Calculated properties

Task: estimate the detailed balance with unit sticking on optB88-vdW//rev-vdW-DF2 result for Al(CH3CH(CH2)CH3)2(CH3) adsorbed on Al-terminated Al3Ta(110) (remark: the same calculation in rev-vdW-DF2 missed its lab check on binding energies; a bond is so stretched that an adsorbate may be little more than its pieces).
Answer: log₁₀ of the desorption rate coefficient in s⁻¹ at 200 °C 4.2, log₁₀ of the desorption rate coefficient in s⁻¹ at 300 °C 6.9 and log₁₀ of the desorption rate coefficient in s⁻¹ at 400 °C 8.7

Q: What does detailed balance with unit sticking on r2SCAN+rVV10//rev-vdW-DF2 give for CH3 adsorbed on Si-terminated ZrSi2(021) (axes c < a < b) (remark: the same calculation in rev-vdW-DF2 missed its lab check on binding energies)?
A: The log₁₀ of the desorption rate coefficient in s⁻¹ at 200 °C is -12.0, the log₁₀ of the desorption rate coefficient in s⁻¹ at 300 °C is -7.1 and the log₁₀ of the desorption rate coefficient in s⁻¹ at 400 °C is -3.6.

Q: What does detailed balance with unit sticking on optB88-vdW//rev-vdW-DF2 give for IrO3 adsorbed on Ir(211) (remark: the same calculation in rev-vdW-DF2 missed its lab check on binding energies)?
A: The log₁₀ of the desorption rate coefficient in s⁻¹ at 200 °C is -27.8, the log₁₀ of the desorption rate coefficient in s⁻¹ at 300 °C is -19.8 and the log₁₀ of the desorption rate coefficient in s⁻¹ at 400 °C is -14.3.

Task: estimate the detailed balance with unit sticking on RPBE//rev-vdW-DF2 result for adsorbed PH3 on Al/Ir-terminated IrAl(110) (remark: the same calculation in rev-vdW-DF2 missed its lab check on binding energies).
Answer: log₁₀ of the desorption rate coefficient in s⁻¹ at 200 °C 3.1, log₁₀ of the desorption rate coefficient in s⁻¹ at 300 °C 5.2 and log₁₀ of the desorption rate coefficient in s⁻¹ at 400 °C 6.7

Q: What does detailed balance with unit sticking on optB88-vdW//rev-vdW-DF2 give for CH3CH2CH2CH3 on Si-terminated hexagonal MoSi2(10-11) (remark: the same calculation in rev-vdW-DF2 missed its lab check on binding energies)?
A: The log₁₀ of the desorption rate coefficient in s⁻¹ at 200 °C is 10.4, the log₁₀ of the desorption rate coefficient in s⁻¹ at 300 °C is 11.1 and the log₁₀ of the desorption rate coefficient in s⁻¹ at 400 °C is 11.6.

Q: What does detailed balance with unit sticking on rev-vdW-DF2 give for SiF2 on Mo(111) (remark: this method missed its lab check on binding energies)?
A: The log₁₀ of the desorption rate coefficient in s⁻¹ at 200 °C is -14.1, the log₁₀ of the desorption rate coefficient in s⁻¹ at 300 °C is -8.7 and the log₁₀ of the desorption rate coefficient in s⁻¹ at 400 °C is -4.9.

Q: What does detailed balance with unit sticking on r2SCAN+rVV10//rev-vdW-DF2 give for cyclo-[CH2CH2CH2CH2CHCH] on Si-terminated Mo3Si(110) (remark: the same calculation in rev-vdW-DF2 missed its lab check on binding energies)?
A: The log₁₀ of the desorption rate coefficient in s⁻¹ at 200 °C is 9.6, the log₁₀ of the desorption rate coefficient in s⁻¹ at 300 °C is 10.7 and the log₁₀ of the desorption rate coefficient in s⁻¹ at 400 °C is 11.5.

Task: estimate the detailed balance with unit sticking on rev-vdW-DF2 result for SiF3I adsorbed on Ni-terminated δ-Ni2Si(100) (axes b < a < c) (remark: this method missed its lab check on binding energies).
Answer: log₁₀ of the desorption rate coefficient in s⁻¹ at 200 °C 8.6, log₁₀ of the desorption rate coefficient in s⁻¹ at 300 °C 9.8 and log₁₀ of the desorption rate coefficient in s⁻¹ at 400 °C 10.7

Task: estimate the detailed balance with unit sticking on optB88-vdW//rev-vdW-DF2 result for adsorbed SiCl3OCH(CH2N(CH3)2)(CH3) on the Ni/Si-terminated (111) surface of NiSi (remark: the same calculation in rev-vdW-DF2 missed its lab check on binding energies).
Answer: log₁₀ of the desorption rate coefficient in s⁻¹ at 200 °C 2.9, log₁₀ of the desorption rate coefficient in s⁻¹ at 300 °C 5.7 and log₁₀ of the desorption rate coefficient in s⁻¹ at 400 °C 7.6

Task: estimate the detailed balance with unit sticking on optB88-vdW//rev-vdW-DF2 result for Mo/N-terminated β-Mo2N(001) with adsorbed MoO2Cl2 (remark: the same calculation in rev-vdW-DF2 missed its lab check on binding energies).
Answer: log₁₀ of the desorption rate coefficient in s⁻¹ at 200 °C -38.3, log₁₀ of the desorption rate coefficient in s⁻¹ at 300 °C -28.4 and log₁₀ of the desorption rate coefficient in s⁻¹ at 400 °C -21.4

Task: estimate the detailed balance with unit sticking on optB88-vdW//rev-vdW-DF2 result for C2H2 on Rh(211) (remark: the same calculation in rev-vdW-DF2 missed its lab check on binding energies).
Answer: log₁₀ of the desorption rate coefficient in s⁻¹ at 200 °C -14.2, log₁₀ of the desorption rate coefficient in s⁻¹ at 300 °C -8.7 and log₁₀ of the desorption rate coefficient in s⁻¹ at 400 °C -4.9

Task: estimate the detailed balance with unit sticking on optB88-vdW//rev-vdW-DF2 result for adsorbed HCN on Al/Co-terminated CoAl(110) (remark: the same calculation in rev-vdW-DF2 missed its lab check on binding energies).
Answer: log₁₀ of the desorption rate coefficient in s⁻¹ at 200 °C -5.5, log₁₀ of the desorption rate coefficient in s⁻¹ at 300 °C -1.6 and log₁₀ of the desorption rate coefficient in s⁻¹ at 400 °C 1.2